Q: What does RPA@r2SCAN give for LiSc2BiO6 (space group R3, No. 146) (R3 order with 75% unlike pairs)?
A: The energy relative to the R3 order with 100% unlike pairs is -14.35 meV/atom.

Q: What does evGW0@PBEsol give for InAlAs2 (space group P3m1)?
A: The calculated band gap is 1.10 eV.

Q: What does HSE12s give for L21 VCo2Sn (remark: doubtful: the cell isn't fully relaxed)?
A: The net magnetic moment is 1.59 μB per atom.
Experimentally, VCo2Sn (Fm-3m) has a saturation moment per atom of 0.3 μB (L2_1).

Task: estimate the PET-OMat-S (machine-learned potential) result for Co3Cu (space group P-6m2).
Answer: shear modulus (Hill average) 76.36 GPa, Young's modulus (Hill average) 199.5 GPa, elastic constant C11 294.6 GPa, elastic constant C12 138.7 GPa, elastic constant C13 91.89 GPa and elastic constant C33 313.3 GPa

Q: What does rev-vdW-DF2 give for TiZrSnS6 (space group R-3, No. 148) (R-3 order with 100% unlike pairs)?
A: The energy relative to the R3 order is 0.030 meV/atom.

Q: What does r2SCAN meta-GGA give for Nb2Ru3Sn2 (space group R3m)?
A: The formation energy is -0.38 eV per atom.

Task: estimate the HSE06 hybrid DFT result for MgCd2ZnTe4 (space group R3m, No. 160) (R3m order with 40% unlike pairs).
Answer: lattice constant a 4.544 Å, lattice constant c 44.66 Å, density 5.146 g/cm³ and mean distance to the nearest neighbour 2.757 Å

Q: What does r2SCAN+D3(BJ) give for HfTe (space group P4/nmm, No. 129) (+3.6% biaxial strain in the (001) plane, other dimensions held)?
A: The density of states within about 0.2 eV of the Fermi level is 0.587 states/eV per atom, the energy relative to the unstrained cell is 45.29 meV/atom and the mean in-plane stress, positive in tension is 7.543 GPa.